Compound  Space group  Method  Remark  Mixing enthalpy with respect to Pnnm RuBi2 and Pnnm RuPb2 [meV atom⁻¹]
Ru2BiPb3  C2/m, monoclinic  PET-MAD-S 1.6 (machine-learned potential)  doubtful: the cell and its end members may not have kept one structure  38.79